Simulation summary

Formula, Space group, System, Method, Result
CsFe2S3, No. 12, "V_S^{0} center (6-fold site), vs. pure elements, 24 atoms/cell", PET-OMat-S+D3(BJ) (machine-learned potential), formation energy 2.74 eV
Al2C2NbZr3, No. 156, "V_Al^{0} center (next to 6 Al, 3 Nb and 3 Zr), supercell of 32 atoms", r2SCAN meta-GGA, density of states within about 0.4 eV of the Fermi level 0.454 states/eV per atom